Simulation summary

Crystal	Space group	Theory	Result
YBi2O3Cl3	P21/m	r2SCAN+D4	ε(0) 23.1
LaMg2	P63/mmc	DFT (PBEsol)	logarithmic average phonon frequency ω_log 7.0 meV; clean-limit London penetration depth 118 nm; ξ0 (clean limit) 22 nm; Fermi-surface variation of the superconducting energy gap Δ 23 %; λ⟨ω²⟩ 117 meV²